We ran PBEsol on antifluorite potassium sulfide (uniaxial strain ε = +3% along [111]) and found that its strain-induced change in total energy is 2.018 meV atom⁻¹ and its longitudinal stress in uniaxial tension (+) or compression (−) is 0.672 GPa.

We ran PBEsol+D3(BJ) on hexagonal sodium phosphide (space group P63/mmc, hexagonal) (biaxially strained by -1% in the (0001) plane) and found that its strain-induced change in total energy is 1.189 meV atom⁻¹ and its average in-plane stress (σ_xx + σ_yy)/2 (tensile > 0) is -0.895 GPa.

When fluorite-type cobalt disilicide (uniaxial strain ε = -3% along [001]) is calculated with PET-OMat-S (machine-learned potential), the strain-induced change in total energy is 6.960 meV atom⁻¹ and the longitudinal stress in uniaxial tension (+) or compression (−) is -5.795 GPa.

When rock-salt LiCl (space group Fm-3m) (-1.5% biaxial strain in the (110) plane) is calculated with PET-MAD-S 1.6 (machine-learned potential), the strain-induced change in total energy is 1.808 meV atom⁻¹ and the average in-plane stress (σ_xx + σ_yy)/2 (tensile > 0) is -1.175 GPa.